First-principles data

We ran HSE06 on the Ba 3d5/2 core level of BaTeS3 in Pnma and found that its binding energy below the valence band edge is 775.23 eV.
When the Ge 3d core level of chalcopyrite ZnGeAs2 in I-42d (reference: germanium, in space group 227) is calculated with r2SCAN, the binding energy below the valence band edge is 29.82 eV, the XPS chemical shift is 0.46 eV, the initial-state shift is 0.42 eV and the final-state contribution to the CLS is 0.05 eV.
When the Cs 3d core level of CsNaSnO3 in Cmcm (reference: caesium, in space group 229) is calculated with r2SCAN, the binding energy below the valence band edge is 723.27 eV, the XPS chemical shift is -3.33 eV, the initial-state shift is -4.52 eV and the final-state contribution to the CLS is 1.19 eV.
When S 2p3/2 core electrons in Mo2SeS3 in P3m1 is calculated with HSE06, the binding energy below the valence band edge is 161.42 eV.